{"compound": "transfer of one I atom from adsorbed cyclo[C(CH2CH3)(SiI2)CHCHCHCH] to the surface, giving cyclo[C(CH2CH3)(SiI)CHCHCHCH]*, on the silicon-terminated (111) facet of NiSi2", "method": "harmonic transition-state theory on optB88-vdW//rev-vdW-DF2", "remark": "the same calculation in rev-vdW-DF2 missed its lab check on barriers", "log10(k_f/s⁻¹) at 200 °C": 8.1, "log10(k_f/s⁻¹) at 300 °C": 8.9, "log10(k_f/s⁻¹) at 400 °C": 9.5, "log10 of the reverse rate constant in s⁻¹ at 300 °C, per site at unit coverages": 3.5}
{"compound": "LuSi", "space_group": "Cmcm", "system": "randomly distributed Si vacancies, concentration 12% on the silicon sublattice, 6.2 per 100 sites overall, frozen ions, orientationally averaged", "method": "PBEsol + Kubo-Greenwood", "remark": "not checked against measurements", "electrical resistivity in the T → 0 limit [micro-ohm cm]": 127, "specific residual resistivity of the defects ρ_0/c [μΩ cm per % of sites]": 20}